Simulation summary

At the r2SCAN+rVV10 level, MgNb2RuSe6 (P2/m) shows a formation energy from the elements of -0.93 eV per atom.
According to r2SCAN, ReN (rhenium mononitride) (P-3m1) has a formation energy from the elements of 0.10 eV per atom.
According to r2SCAN, Sc2FeNi4AlB2 (P4/mbm) has a formation energy from the elements of -0.54 eV per atom.
According to r2SCAN+rVV10, Ag3As2 (Pbcm) has a formation energy from the elements of 0.02 eV per atom.
According to r2SCAN, Ti2V4CoGa3 (R-3m) has a formation energy from the elements of -0.28 eV per atom.
As measured, NiS2 (Pa-3) has a formation enthalpy of -133.89 kJ/mol (298 K). At the r2SCAN level, NiS2 (nickel disulphide) (Pnnm) shows a formation energy from the elements of -0.42 eV per atom.
According to r2SCAN+rVV10, PtInS4 (P-1) has a formation energy from the elements of -0.48 eV per atom.
Experimentally, Sc2O3 (Ia-3) has a formation enthalpy of -1918.8 kJ/mol (298 K). According to r2SCAN, Sc2O3 (scandium(III) oxide) (Pc) (treated as non-magnetic) has a formation energy from the elements of -3.79 eV per atom.
According to r2SCAN+rVV10, ScNbOSe3 (C2/m) has a formation energy from the elements of -1.69 eV per atom.
According to r2SCAN+rVV10, YBiSnO6 (P321) has a formation energy from the elements of -2.07 eV per atom.
According to r2SCAN+rVV10, Ti2V3P5 (Cmcm) has a formation energy from the elements of -1.07 eV per atom.
At the r2SCAN+U level, Ni3GeO5 (P21) shows a formation energy from the elements of -1.34 eV per atom.
At the r2SCAN+rVV10 level, ordered NiSe0.5S0.5 (Pbcm) shows a formation energy from the elements of -0.42 eV per atom.
At the r2SCAN+rVV10 level, AgCuS (Cmcm) shows a formation energy from the elements of -0.16 eV per atom.
At the r2SCAN+U level, NbWO5 (P2/m) shows a formation energy from the elements of -2.52 eV per atom.
In the lab, Bi2O3 (P21/c) shows a formation enthalpy of -573.9 kJ/mol, or -1.19 eV/atom. According to r2SCAN, Bi2O3 (bismuth trioxide) (Fd-3m) has a formation energy from the elements of -1.24 eV per atom.
At the HSE06 level, BiMnSiO5 (C2/c) shows a formation energy from the elements of -2.05 eV per atom.
According to r2SCAN, Ti3CrCo4Si4 (Pmc21) has a formation energy from the elements of -0.66 eV per atom.
In the lab, NbO2 (I41/a) shows a formation enthalpy of -796.2 kJ/mol (298 K). According to r2SCANh, alpha-niobium(IV) oxide (I41/a) has a formation energy from the elements of -2.81 eV per atom.
According to r2SCAN+U+rVV10, TiSO4 (Fmm2) has a formation energy from the elements of -2.16 eV per atom.
At the r2SCAN+rVV10 level, Al2NbVTe6 (P-1) shows a formation energy from the elements of -0.52 eV per atom.
At the r2SCAN level, AlSnF7 (Cmcm) shows a formation energy from the elements of -3.11 eV per atom.
At the r2SCAN+rVV10 level, Sn3Te2S10 (C2/m) shows a formation energy from the elements of -0.27 eV per atom.
According to r2SCAN+rVV10, AlSn2Bi (P3m1) has a formation energy from the elements of 0.02 eV per atom.